Si0.5Ge0.5(100), with OH on each dimer's Si and H on its Ge, on alternate sides of the row, etch step (*Ge)2(*GeH)Si(OH) + HCl(g) → (*Ge)2(*GeH)SiCl + H2O(g) (HCl replacing OH), at the Si that starts bonded to O at 1.66, Ge at 2.39, Ge at 2.39 and Ge at 2.46 Å, whose 1.66 Å bond breaks, 1.22 nm² cell by HSE06-D3(BJ)//r²SCAN+rVV10 (remark: not checked against measurements; one random arrangement of the alloy) => adsorption energy before reaction (negative if bound) -0.46 eV, reaction energy (from the separated reactants to the separated products) -0.30 eV, reaction energy (from the separated reactants to the adsorbed products, before desorption) -0.69 eV, desorption energy of the gaseous product 0.39 eV
(110) surface of ZnF2, ligand transfer F* + SiCl2(CH3)2 → Cl* + SiFCl(CH3)2, which hands Cl to a top Zn atom (originally bonded to 5 F), 1.65 nm² slab cell by ωB97M-V//r²SCAN+rVV10 (remark: not checked against measurements) => adsorption energy before reaction (negative if bound) -1.06 eV, reaction energy (from the separated reactants to the separated products) -0.75 eV, reaction energy (from the separated reactants to the adsorbed products, before desorption) -1.01 eV, desorption energy of the gaseous product 0.26 eV